Computed values

Within r²SCAN+rVV10, a ferroelectric Pca2_1 Hf$_{0.5}$Zr$_{0.5}$O$_2$(001) film sandwiched between Ti-terminated TiN(111) electrodes under short-circuit conditions (t$_{FE}$ = 8 cation layers, ordered cations, B1-TiN strained to the FE lattice, abrupt monodomain model, P vs. cubic fluorite) (remark: the same calculation in HSE06 missed its lab check; the film became distorted at an interface) is found to have a Schottky barrier for electrons Φ$_{Bn}$ (P toward the contact) of 0.39 eV.